α-quartz silicon dioxide, potassium interstitial, charge 0, spin 1/2, about C1 symmetry, nucleus: K with 7 O at 2.40 to 2.76 Å, part of the defect, 2.93 Å from the atom with the most spin
functional: DD-PBE0 on HSE06 geometries
remark: this charge is never the stable one; the isotropic part lacks core polarization
isotropic ³⁹K hyperfine coupling a: 2.03 MHz
b for ³⁹K (A∥ = a + 2b): 0.10 MHz